Calculated properties

crystal, space group, system, functional, result
V2Co3, I4/mmm, under 8 GPa, r2SCAN, lowest optical phonon at the zone centre (negative if imaginary) 112.8 cm⁻¹
MgSe2, R-3m, "+3.6% biaxial strain in the (0001) plane, other dimensions held", PET-OMat-S (machine-learned potential), lowest optical phonon at the zone centre (negative if imaginary) 78.55 cm⁻¹
ScAu2Si2, I4/mmm, -, HISS, lowest optical phonon at the zone centre (negative if imaginary) 33.51 cm⁻¹
YGaAl2N4, Pmm2, uniaxial strain ε = +3.6% along [010], r²SCAN+D3(BJ)-ATM, lowest optical phonon at the zone centre (negative if imaginary) 139.7 cm⁻¹; mean electronic relative permittivity 5.449; long-wavelength refractive index (mean over directions) 2.334
ordered In0.4Ga0.6Sb, I-4m2, -, r2SCAN, lowest optical phonon at the zone centre (negative if imaginary) 36.32 cm⁻¹
Ca3Cd2, Immm, -, PET-OMAD-S (machine-learned potential), lowest optical phonon at the zone centre (negative if imaginary) 47.85 cm⁻¹
In2GaP3, I-4m2, -0.75% biaxial strain in the (001) plane, PBEsol, lowest optical phonon at the zone centre (negative if imaginary) 60.67 cm⁻¹; mean lattice thermal conductivity at 300 K 38.43 W/(m K); lattice thermal conductivity across the c axis at 300 K 41.91 W/(m K); mean lattice thermal conductivity at 300 K with a single isotope of each element 39.37 W/(m K)
TaCu2Al, P4/mmm, lattice fixed to that of TaRh2Al, PBEsol, lowest optical phonon at the zone centre (negative if imaginary) 123.4 cm⁻¹
Sb4Se3, R-3m, -, r²SCAN+D3(BJ), lowest optical phonon at the zone centre (negative if imaginary) 26.77 cm⁻¹
Ti4NO, P2/m, lattice fixed to that of Ti4CO, r2SCAN, lowest optical phonon at the zone centre (negative if imaginary) 163.6 cm⁻¹
4H-Ag, P63/mmc, -2% biaxial strain in the (0001) plane, optB88-vdW, lowest optical phonon at the zone centre (negative if imaginary) 36.08 cm⁻¹
SrMgAg5, I-4m2, -, PET-OMat-S (machine-learned potential), lowest optical phonon at the zone centre (negative if imaginary) 57.91 cm⁻¹
ordered Ta0.75Nb0.25Se2, R-3m, -, rVV10, lowest optical phonon at the zone centre (negative if imaginary) 74.88 cm⁻¹
Li2LuO6Br, R-3, under 8 GPa, PBEsol, lowest optical phonon at the zone centre (negative if imaginary) 143.7 cm⁻¹; mean electronic relative permittivity 4.539; long-wavelength refractive index (mean over directions) 2.131; birefringence (extraordinary less ordinary index) 0.070
SrIn4Bi2, C2/m, -, HSE06, lowest optical phonon at the zone centre (negative if imaginary) 28.42 cm⁻¹
Sr3Hg2Mg2P4, P-3m1, -, r2SCAN, lowest optical phonon at the zone centre (negative if imaginary) 45.05 cm⁻¹